We ran r2SCAN+rVV10//rev-vdW-DF2 on CH$_{2}$CHCH$_{2}$* → CH$_{2}$CHCH* + H* on Ir(211) (remark: not checked against measurements) and found that its energy change of the surface reaction, each species adsorbed on its own is -0.15 eV.
We ran r2SCAN ΔSCF on r2SCAN+rVV10 geometries on a C atom (in a molecule with no bond to the surface; bonded to 2 H, O and C; one of 3 alike) of intact adsorbed (3-aminopropyl)triethoxysilane on α-cristobalite SiO2(101) with 4.9 single silanols per nm² (coverage 0.61 per nm²) (remark: its lab check passed, but had no case like this) and found that its C 1s XPS binding energy referred to the vacuum level of the surface before adsorption and calibrated to a single measured peak is 292.26 eV.
We ran r²SCAN on an O atom (bonded to 3 In; to 4 In without the defect; 3.24 Å from the defect) at an O vacancy holding two H (charge +2; as one H on metal and a hydroxyl; the missing O was bonded to 3 In and 1 Ga; nearest metals In at 2.2 Å, In at 2.2 Å, In at 2.3 Å, Ga at 2.4 Å and In at 3.1 Å) in In-Ga-Zn oxide (amorphous, 4:1:1 metal atomic ratio) (remark: such values missed their lab check; a learned potential made the glass) and found that its ¹⁷O quadrupolar coupling constant C_Q is 3.68 MHz and its quadrupolar asymmetry parameter η$_{Q}$ is 0.27.
When the band of the Ge-H stretch of GeH bonded to B, Ge and two Si (one mode per cell) at the reacting site after the step BH3(g) → BH2* + H* (at the two atoms of one dimer (bare Ge and bare Ge)) on pristine Si(001)(2×1) (cell covering 2.4 square nanometres) is calculated with r2SCAN+rVV10 (remark: the product may have lower forms), the average length of the stretching bonds is 1.549 Å and the bond-projected interatomic force constant in Cartesian coordinates is 14.2 eV/Å².
When an O vacancy in amorphous Ga-Zn oxide (Ga:Zn = 1:5) (150-atom sample no. 6, Fermi level at the conduction band minimum, against ½O2) is calculated with HSE06 (relaxed in HSE06) (remark: a learned potential made the glass; not checked against measurements; corrected for the glass's own relaxation), the E$_{f}$ + E$_{m}$ (lowest formation energy, long-range migration barrier), q = +2 is 3.92 eV.
We ran HSE06 on r2SCAN geometries on an O atom (neighbours Ga at 1.86 Å (which has 4 O), Ga at 1.91 Å (4 O), Zn at 1.98 Å (4 O), Ga at 2.29 Å (6 O); 3.93 Å from the defect) at interstitial H (charge -1; as H on metal; nearest metals In at 1.7 Å, Zn at 1.9 Å, Ga at 2.3 Å, Ga at 2.9 Å and In at 3.3 Å) in In-Ga-Zn oxide (amorphous, 1:3:2 metal atomic ratio) (remark: such values missed their lab check; a learned potential made the glass; usually not the lowest form at this charge) and found that its ¹⁷O quadrupolar coupling constant C_Q is 3.51 MHz and its quadrupolar asymmetry parameter η$_{Q}$ is 0.29.
We ran r2SCAN+rVV10 on the reaction ZrCl4 → ZrCl3* + Cl* at a full inhibitor layer of butanethiol (bound by BuSH → C4H9* + S* + ½ H2; 2.7 per nm²) on bare W(110) (1.48 nm² cell) (remark: not checked against measurements; the inhibitors move aside, over an unknown barrier) and found that its energy of the adsorbed products relative to the separated reactants is -0.92 eV.
When CsCl-structured OsAl(110) with a thin TiN capping layer made by melt-quenching (surface cell of 102 Å², layer of 43 atoms/nm², ensemble average over 2 samples) is calculated with r²SCAN (remark: a learned potential made the layer; the bare face reconstructs in this cell), the mean length of the Al–Ti bonds joining the added atoms to the substrate is 2.71 Å, the mean length of the Os–N bonds joining the added atoms to the substrate is 2.12 Å and the mean length of the Os–Ti bonds joining the added atoms to the substrate is 2.87 Å.